GdRuSi (P4/nmm) | DFT (LDA) | density of electronic states g(E) within roughly 0.2 eV on either side of the Fermi level: 0.839 states/eV per atom | degree of spin polarisation around E<sub>F</sub>: -20.37 % | largest local magnetic moment (spin contribution): 6.977 μ_B
ScCoNiGe<sub>2</sub> (I-4m2) | HSEsol | density of electronic states g(E) within roughly 0.2 eV on either side of the Fermi level: 0.309 states/eV per atom | degree of spin polarisation around E<sub>F</sub>: 9.93 % | largest local magnetic moment (spin contribution): 1.551 μ_B
Y2GeSb (Cmcm) | r2SCAN+SOC | density of electronic states g(E) within roughly 0.2 eV on either side of the Fermi level: 0.329 states/eV per atom
Pd<sub>7</sub>GaAs<sub>2</sub> (I4/mmm) | WC | density of electronic states g(E) within roughly 0.2 eV on either side of the Fermi level: 0.371 states/eV per atom
InAlAsSb (Pmmn), (100) facet, 22.5 Å slab | DFT-r2SCAN (remark: doubtful) | density of electronic states g(E) within roughly 0.2 eV on either side of the Fermi level: 0.334 states/eV per atom
Ti2Ni3Cu3 (R32), (10-10) surface, 5.9 Å film | DFT-r2SCAN | density of electronic states g(E) within roughly 0.2 eV on either side of the Fermi level: 0.769 states/eV per atom
YbCu<sub>2</sub>Si<sub>2</sub> (I4/mmm), (100) facet, 7.8 Å slab | DFT-PBEsol | density of electronic states g(E) within roughly 0.2 eV on either side of the Fermi level: 1.193 states/eV per atom
MgAuSb, (110)-cut slab, approximately 11 Å thick, indexed in the ordered unit cell, with Zn on the outermost Mg sites | vdW-DF2 | density of electronic states g(E) within roughly 0.2 eV on either side of the Fermi level: 0.207 states/eV per atom
V<sub>7</sub>Ru<sub>5</sub> (Cmmm), (010) facet, 6.3 Å slab | DFT-r2SCAN | density of electronic states g(E) within roughly 0.2 eV on either side of the Fermi level: 0.938 states/eV per atom
Ti<sub>2</sub>CrZn (P4/mmm), (110) facet, 6.5 Å slab | DFT-PBEsol | density of electronic states g(E) within roughly 0.2 eV on either side of the Fermi level: 1.399 states/eV per atom
Ru5Pt2 (Immm) | vdW-DF3-opt2 | density of electronic states g(E) within roughly 0.2 eV on either side of the Fermi level: 1.052 states/eV per atom
LaRu<sub>2</sub>GeN (Cmcm) | HSEsol | density of electronic states g(E) within roughly 0.2 eV on either side of the Fermi level: 0.350 states/eV per atom